Calculated properties

At the r²SCAN level, tetragonal Zr5TaRu4 [P4/mmm] shows a N(E_F) of 0.43 per eV per atom.

According to r2SCAN+rVV10, tetragonal Ni5SnTe2 [I4/mmm] has a N(E_F) of 0.47 per eV per atom.

According to r²SCAN, orthorhombic HoMnSi [Pnma] has a N(E_F) of 0.75 per eV per atom.

According to r2SCAN+rVV10, monoclinic MnFeSb6 [C2/m] has a N(E_F) of 0.016 per eV per atom.